Computed values

Q: What does r2SCAN on HSE06 geometries give for As on N's site next to a vacancy of N in wurtzite GaN [P63mc] (charge 0, spin 1/2, about Cs symmetry, nucleus: Ga with 3 N at 1.95 to 1.97 Å and 1 Ga at 2.61 Å, 3.21 Å from the atom with the most spin) (remark: the isotropic part lacks core polarization; in a test radical the isotropic part was over 25% off the all-electron value)?
A: The Fermi contact term for ⁶⁹Ga is 464 MHz and the ⁶⁹Ga anisotropic hyperfine parameter b (A∥ = a + 2b) is 26.5 MHz.

Task: estimate the PBEsol on HSE06 geometries result for the carbon-carbon pair (C(O)–C(O)) in beta-Ga2O3 [C2/m, No. 12] (charge -1, spin 1/2, on the O site with 3 Ga at a mean 1.87 Å and the O site with 3 Ga at a mean 1.87 Å, about C2h symmetry, nucleus: Ga with 3 O at 1.85 to 1.87 Å and 1 C at 1.99 Å, 1.99 Å from the atom with the most spin, mean of 4 alike) (remark: the isotropic part lacks core polarization).
Answer: Fermi contact term for ⁶⁹Ga 520 MHz and ⁶⁹Ga anisotropic hyperfine parameter b (A∥ = a + 2b) 27.3 MHz

Task: estimate the PBEsol on HSE06 geometries result for the nitrogen-vacancy pair (N(O)–Vac(Zn)) in ZnGaInO4 [P2/m, No. 10] (Ga and Zn ordered in rows, charge -2, spin 1/2, on the O site with 2 Ga and 2 Zn at a mean 2.03 Å, about Cs symmetry, nucleus: Ga with 4 O at 1.89 to 2.05 Å and 1 N at 1.90 Å, 1.9 Å from the atom with the most spin, mean of 2 alike) (remark: the isotropic part lacks core polarization).
Answer: Fermi contact term for ⁶⁹Ga -128 MHz and ⁶⁹Ga anisotropic hyperfine parameter b (A∥ = a + 2b) 1.62 MHz

Task: estimate the DD-PBE0 on HSE06 geometries result for a phosphorus vacancy defect (Vac(P)) in 3C-GaP (charge 0, spin 1/2, about Cs symmetry, nucleus: Ga with 4 P at 2.36 to 2.37 Å, 3.92 Å from the atom with the most spin, mean of 2 alike) (remark: this charge is never the stable one; the isotropic part lacks core polarization).
Answer: Fermi contact term for ⁶⁹Ga 60.7 MHz and ⁶⁹Ga anisotropic hyperfine parameter b (A∥ = a + 2b) 3.48 MHz